Computed values

Within DFT (PBEsol), the (10-10) surface of hcp Sc (space group P63/mmc) (17.2 Å film) (remark: doubtful: it includes the strain energy of another functional's geometry) is found to have a surface energy per unit area of 1.30 J m-2.
Within MACE-MPA-0+D3(BJ) (machine-learned potential), a neutral Mo monovacancy (VMo) (site 1 of 4) in Mo4Se7Te (space group P3m1) (48-site supercell, all Δμ = 0 relative to the elemental phases) is found to have an E_f of 2.71 eV.
Within PET-OMat-S (machine-learned potential), IrPtAg2 (space group Pmm2) is found to have an average volume per atom of 16.2 A^3/atom.
Within DFT (PBE), KInS2 (space group R-3m) is found to have a calculated maximum gap around the Fermi energy of 1.860 eV and a calculated HOMO-LUMO gap of 1.860 eV.
Within DFT (PBE), CoNiCu(11-20) surface (space group P3m1) (d_slab = 6.2 Å) is found to have a magnetic moment of 0.83 μB/atom.
Within DFT (PBE), a neutral Ge antisite on the Si site (GeSi) (next to 3 C and 1 Ge) in Si3CGe2 (space group P3m1) (24-site supercell, all Δμ = 0 relative to the elemental phases) (remark: doubtful: it includes the strain energy of another functional's geometry) is found to have an E_f of 0.12 eV.
W3MoS7Te (space group Cm) was studied in PBE0@PBE, where its calculated bandgap energy equals 2.05 eV.
The (001) surface of LaNbO4 (space group I41/a) (5.7 Å film) was studied in DFT (PBEsol), where its average nearest-neighbor distance equals 1.940 Å, its height difference between the highest and lowest nuclei in the film equals 4.589 Å and its minimum interatomic distance equals 1.823 Å.
Within MACE-MPA-0 (machine-learned potential), a Ru substitutional (RuPt) in fcc platinum (1 in every 27 substituted) is found to have a substitution energy of -0.04 eV.
Within DFT (PBEsol), a 2D form of Y4C4I3Br (remark: doubtful) is found to have a WF of 4.47 eV.
YBiSSe2 (space group R3m) was studied in PBE+D3(BJ), where its effective mass of electrons equals 0.27 mₑ.
A neutral Be antisite on the Hf site (BeHf) in Be5Hf (space group P6/mmm) (supercell of 54 atoms, under beryllium-rich conditions) was studied in r2SCAN meta-GGA (remark: doubtful: it includes the strain energy of another functional's geometry), where its E_f equals 1.37 eV.